First-principles data

formula; symmetry; system; method; remark; result
near-interface O vacancy in Si2N2O/Si(001); -; 2.8 Å into the amorphous Si2N2O from interface 2, at a site bonded to 2 Si; HISS; "one site in one model; the same calculation in HSE06 missed its lab check"; effective Hubbard correlation energy U of the defect at charge +1 -0.49 eV
alpha-quartz SiO2; P3221; Sc on Si's site; r2SCAN with HSE06 band edges + a polaron self-interaction correction; "less sure for a partly filled d or f shell; the host's gap may be too narrow; this method missed its lab check"; "(0/-) acceptor level above the valence band 2.54 eV; (0/-) acceptor level below the conduction band 5.25 eV"
the gas-phase dissociative ionization e⁻ + Pd(allyl)(NH2) → Pd(allyl)⁺ + NH2 + 2 e⁻; -; -; r2SCAN-D4//ωB97X-D3(BJ); not checked against measurements; thermochemical threshold at 0 K 9.40 eV
non-crystalline Ga-Zn oxide of metal composition Ga:Zn = 1:1; -; "Ga atom (bonded to 4 O; 2.70 Å from the defect) at an O vacancy holding two H (charge 0; as two H on metals; the missing O was bonded to 2 Ga and 2 Zn; nearest metals Ga at 1.9 Å, Zn at 2.3 Å, Zn at 2.7 Å, Zn at 3.0 Å and Ga at 3.0 Å)"; LAK on r2SCAN geometries; "such values missed their lab check; a learned potential made the glass"; ⁷¹Ga quadrupolar coupling constant C_Q 11.9 MHz
zircon-type hafnium silicate; -; F substituting for O (F_O), in its lowest form at each charge; DFT-r2SCAN; not checked against measurements; "trace of the relaxation volume tensor for q = +1, EF at the VBM 1.0 Å^3; relaxation volume in charge state +1 with the Fermi level at the conduction band minimum 5.0 Å^3; slope of defect formation energy vs. (001) biaxial tensile strain, charge state +1, Fermi level at VBM -17 meV/%; strain derivative of the defect formation energy for uniaxial stress along [100] (tensile strain positive), charge state +1, EF at the VBM, minimum over defect orientations -37 meV/%; maximum strain derivative of the defect formation energy over orientations, uniaxial tension along [100], charge state +1, Fermi level at the VBM 20 meV/%"
In-Ga-Zn oxide (amorphous, 5:1:6 metal atomic ratio); -; "In atom (bonded to 6 O; 3.47 Å from the defect) at an O vacancy (charge +2; the missing O was bonded to 1 In and 3 Zn; nearest metals Zn at 1.8 Å, Zn at 2.4 Å, Zn at 2.5 Å, Zn at 2.9 Å and In at 3.2 Å)"; DFT-r2SCAN; "not checked against measurements; a learned potential made the glass; without the cell's charged background, about 0.2 eV higher per unit of positive charge; with the core hole its sign may differ"; "In 1s binding energy shift in the initial-state approximation, relative to the In mean in the pristine film -0.76 eV; initial-state ΔBE(In 1s) vs. the same atom without the defect -0.41 eV"
Ge; Fd-3m; interstitial Fe at the extrinsic stacking fault on (111), charge 0, relative to its lowest site in the bulk; r2SCAN (VASP); "not checked against measurements; the reference site may not be converged"; "E_seg (0.0 Å from the fault midplane, coordinated by 6 Ge) 0.122 eV; E_seg (0.5 Å from the fault midplane, coordinated by 4 Ge) -0.021 eV; E_seg (1.6 Å from the fault midplane, coordinated by 6 Ge) 0.008 eV; E_seg (3.3 Å from the fault midplane, coordinated by 6 Ge) -0.135 eV; E_seg (9.9 Å from the fault midplane, coordinated by 6 Ge) 0.164 eV; E_seg (11.2 Å from the fault midplane, coordinated by 6 Ge) 0.196 eV"
gaseous YCp2(NHtBu); -; -; PBE0-D3(BJ); -; "shortest Y-C bond in the coordination sphere of the central atom 2.636 Å; maximum Y-C distance between the central atom and its ligands 2.649 Å; Y-N bond length (central atom to ligand) 2.156 Å; intrinsic atomic orbital (IAO) charge of the central Y atom 1.24 e; net atomic charge of the central yttrium atom by Bader partitioning 1.99 e"
intermetallic Ni5Al3; Cmmm; r2SCAN structure, axes c < a < b; r2SCAN + Boltzmann transport with a constant mean free path; not checked against measurements; "orbital contribution to the transverse MR ratio (3-axis avg., B·λ = 100 T·nm) 1.3 %; orbital contribution to the transverse MR ratio (3-axis avg., B·λ = 1000 T·nm) 32 %; longitudinal orbital magnetoresistance Δρ/ρ at Bℓ = 100 T nm, averaged over three axes 0.65 %; longitudinal orbital magnetoresistance Δρ/ρ at Bℓ = 1000 T nm, averaged over three axes 17 %"
single N-for-O substitution in amorphous-phase In2O3; -; at an O site originally bonded to In at 2.10 Å, In at 2.18 Å, In at 2.21 Å, In at 2.22 Å; HSE06 (relaxed in HSE06); "a learned potential made the glass; not checked against measurements, and a related check on crystals missed; the RPA puts such levels lower in energy; one site in one model"; (+/-) transition level below the conduction band 0.13 eV
H3PO4 attack on a Si(OH)3-OSiH3 cluster representing SiO2 with Si–O bond rupture in aqueous medium; -; 3 further explicit waters, etchant at 1 mol/L, associative path; LC-ωPBE-D3(BJ)/SMD//B3LYP-D4; this method missed its lab check; "ΔG‡(25 °C, largest rise from reactants or any earlier minimum) 70.4 kJ mol⁻¹; log₁₀(k_TST/s⁻¹) per bond (25 °C, [etchant] = 1 M) 0.5"
SiMe3F adsorbed on bare Mo(110); -; coverage 0.89 per nm², intact; r2SCAN+rVV10; "this method missed its lab check; at best metastable, as a reacted form is lower in r2SCAN+rVV10"; energy of adsorption, negative when adsorption is favorable -0.69 eV
In-Ga-Zn oxide (amorphous, 3:2:1 metal atomic ratio); -; "O atom (neighbours Ga at 1.91 Å (which has 4 O), In at 2.10 Å (6 O), In at 2.11 Å (5 O); 2.44 Å from the defect) at an O vacancy holding one H (charge -1; as H on metal; the missing O was bonded to 2 In and 2 Ga; nearest metals Ga at 2.0 Å, In at 2.1 Å, In at 2.2 Å, Ga at 2.2 Å and In at 3.5 Å)"; DFT-r2SCAN; "not checked against measurements; a learned potential made the glass; metals trap two of the electrons, and in HSE06 such forms are almost never as stable as charge +1; without the cell's charged background, about 0.2 eV higher per unit of positive charge; with the core hole its sign may differ"; "O 1s binding energy shift in the initial-state approximation, relative to the O mean in the pristine film -0.54 eV; initial-state ΔBE(O 1s) vs. the same atom without the defect -0.57 eV"
third intermediate in the aqueous cleavage of the Si-N bond of Si(OH)3-NH2 (a cluster model of silicon nitride) by F⁻; -; "1 further explicit water, etchant at 1 mol/L, associative path; at this point: adduct"; ωB97M-V/SMD//B3LYP-D4; -; "Wiberg index of the scissile Si–N bond to the leaving group 0.35; IAO atomic charge at the Si centre 1.85 e; IAO atomic charge on the departing N atom -0.77 e; Si-F WBO (newly formed bond) 0.47"
amorphous phase of InGaZnO4 (3 K/ps quench); -; "O atom (bonded to 2 In, 1 Ga and 1 Zn; 3.45 Å from the defect) at interstitial H (charge -1; as H on metal; nearest metals Zn at 1.6 Å, Zn at 1.8 Å, Ga at 2.8 Å, Ga at 3.0 Å and In at 3.1 Å)"; LAK on r2SCAN geometries; "such values missed their lab check; a learned potential made the glass; usually not the lowest form at this charge"; ¹⁷O quadrupolar coupling constant C_Q 2.24 MHz
CH2CHCH2 on Si-terminated RhSi(011) (MnP prototype, axes b < a < c); -; -; rev-vdW-DF2; this method missed its lab check; energy of formation from CH4(g) and H2(g) 2.16 eV
diamond cubic Si; Fd-3m; Ag on Si's site, in its lowest form at each charge; DFT-HSE06; -; "algebraically smallest eigenvalue of Pij, the elastic dipole tensor, in the -2 charge state with EF at the valence-band edge (positive if the crystal expands) -1.8 eV; elastic dipole tensor, middle principal component, q = -2, EF at VBM, positive if the defect expands the lattice 5.0 eV; P1 in the -2 charge state for EF = Ev (elastic dipole principal values ordered P1 ≥ P2 ≥ P3, positive for dilatation of the crystal) 5.0 eV"
polar orthorhombic (Pca21) Hf0.5Zr0.5O2 with Be on 9.38% of the cation sites and compensating vacancies on 4.69% of the O sites; -; stress-free, one quasi-random Zr15Hf14Be3O61 cell; DFT (LDA); not checked against measurements; "K_VRH 205 GPa; isotropic aggregate shear modulus, (GV + GR)/2 90 GPa"
bond scission of adsorbed CH3CH2CH2CH2 that gives CH3CH2CHCH2* and H* on iridium (211); -; -; r2SCAN+rVV10//rev-vdW-DF2; the same calculation in rev-vdW-DF2 missed its lab check; intrinsic activation energy of the surface step, from the adsorbed reactant 0.09 eV
In-Ga-Zn oxide (amorphous, 4:1:1 metal atomic ratio); -; In atom (bonded to 5 O at 2.05 to 2.26 Å), defect-free, quenched sample 2; r2SCAN with semicore states; "such values missed their lab check, which had only other elements; a learned potential made the glass"; C_Q(¹¹⁵In) -381 MHz
wz-AlN with a cation-site Yb concentration of 4.17%; -; stress-free, one quasi-random Al46Yb2N48 cell, uniform polarization reversal through the layered hexagonal structure; DFT-r2SCAN; not checked against measurements; "ferroelectric switching barrier 228.6 meV per formula unit; energy of the switched state relative to the initial state, with the dopant sites unchanged 0.0 meV per formula unit; ½ΔP on switching, c-axis component 131.6 μC/cm2"
aluminum; Fm-3m; cleavage fracture on a (111) plane decorated with Mo_Al substitutional defects, 3.63 Mo per nm² or 1 per 4 primitive cells of the plane, neutral cell, cut between atomic planes 2.30 Å apart; DFT-r2SCAN; not checked against measurements; energy per unit cross-sectional area to cleave into two relaxed surfaces 2.15 J/m^2
SiMe3(NHSiMe3) adsorbed on 4H-SiC(0001), with one OH on each top Si atom; -; coverage 0.56 per nm², intact; rev-vdW-DF2//r2SCAN+rVV10; "not checked against measurements; an idealized termination"; energy of adsorption, negative when adsorption is favorable -0.50 eV
an isolated pair of neutral Sc and Pd atoms; -; lowest electronic state found, head-on collision, by centre-of-mass energy; scalar-relativistic PBE0; not checked against measurements; "r_min(E = 1000 eV) 0.591 Å; r_min(E = 3000 eV) 0.4051 Å"